Calculated properties

We ran r²SCAN on ZnS (wurtzite), Ca content 8.33% of cation sites (zero pressure, one Zn44Ca4S48 SQS) (remark: not checked against measurements) and found that its piezoelectrically stiffened longitudinal sound velocity along the c axis is 5.47 km s⁻¹.
When Ni on Al's site in InAl3P4 (space group P-43m) (an ordered alloy) is calculated with G0W0 from r2SCAN + r2SCAN relaxation energies (remark: less sure for a partly filled d or f shell; a charge may not be stable; the host's gap may be too narrow; a doubtful quasiparticle; not converged with the cell's size; not checked against measurements), the (2+/+) thermodynamic transition level above the valence band edge is 0.20 eV.
We ran r2SCAN+rVV10 on an NbOI2-type monolayer of NbOI2 (at -2% strain along the halogen-bridged axis with the other axis held, in a form with the cell's two metals shifted opposite ways, on the polar form's lattice) (remark: not checked against measurements) and found that its energy change on going from the polar form to this one is 3.69 meV per 8-atom cell.
When gaseous ScCp2Br⁻ (doublet, anion of: bromobis(cyclopentadienyl)scandium) is calculated with ωB97X-D3(BJ), the shortest central atom–ligand distance d(Sc–C) is 2.476 Å, the longest Sc–C distance from the central atom to a ligand is 2.533 Å, the R_Sc–Br is 2.649 Å, the narrowest Br-Sc-Cp angle is 111 °, the Br-Sc-Cp angle (max.) is 114 ° and the ∠Cp–Sc–Cp is 135 °.
We ran r2SCAN+rVV10 on polar orthorhombic (Pca21) ZrO2 with Y on 6.25% of the cation sites and W on 3.12% of the cation sites (zero stress, one Zr29Y2WO64 SQS supercell, coherent switching path through the t-phase) (remark: this method missed its lab check; real films switch at far lower fields) and found that its ideal coercive field from the steepest point of the switching energy profile, forward is 8.6 MV/cm and its ideal coercive field from the steepest point of the switching energy profile, backward is 8.5 MV/cm.
When the band of the Si-O stretch of O bonded to Al and Si (mixed with the Al-O stretch of O bonded to Al and Si; one mode per cell) at the reacting site after the step O-SiMe3* + Al2Me6 → O-Al2Me5* + SiMe4 (earlier: SiMe3(NMe2) binds at O-H and loses NMe2 as HNMe2) on α-cristobalite SiO2(101) slab bearing 4.9 single silanols (≡Si-OH) per square nanometer of surface (1.6 nm² surface cell) is calculated with r2SCAN+rVV10 (remark: the product may have lower forms), the avg. bond length (stretching bonds) is 1.588 Å, the Cartesian spring constant between the bonded atoms along the internuclear axis is 32.2 eV/Å² and the participation of the named motion in the band is 74 %.
When a near-interface Ge dangling bond with two Si and one Ge back-bonds at SiO2 on strain-relaxed Si0.25Ge0.75(001) (0.9 Å into the Si0.25Ge0.75 from interface 1, total charge 0, reaction: Ge• + HF → Ge-F + H) is calculated with r2SCAN + transition-state theory with a kT/h prefactor (remark: one path at one site in one model; the released atom ends up bonded, not free; an end point may not be fully relaxed; the products have a lower arrangement; not checked against measurements), the zero-point-corrected log10 of the reverse reaction rate in s⁻¹ at 125 °C is 2.2 and the zero-point-corrected log10 of the reverse reaction rate in s⁻¹ at 400 °C is 6.8.
We ran r²SCAN on an O atom (bonded to 2 Ga and 1 Zn at 1.84 to 1.95 Å) in amorphous Ga-Zn oxide (Ga:Zn = 2:1) (defect-free, quenched sample 3) (remark: such values missed their lab check; a learned potential made the glass) and found that its ¹⁷O quadrupole coupling constant (C_Q) is 5.14 MHz and its asymmetry parameter of the nuclear quadrupole interaction is 0.03.